We ran DFT (r2SCAN) on cobaltic sulfide in P-31c, #163 and found that its largest sphere-integrated spin magnetisation is 1.93 μ_B. When Mg4Mo2O9 in C2/c, #15 is calculated with r²SCAN+U, the VBM offset between the two spin channels is 1.91 eV and the spin splitting between the conduction band edges is 0.51 eV. We ran DFT (r2SCAN) on InGe2TaO8 in I-4m2, #119 and found that its m_e* in the ab plane is 0.40 m_e and its electron effective mass along c is 0.34 m_e. When Ag4InAl2 in P3m1, #156 is calculated with DFT (r2SCAN), the electron occupation of the 3p subshell per aluminum atom is 2.4 and the DOS-weighted average of E − E_F over occupied Al 3p states is -3.97 eV.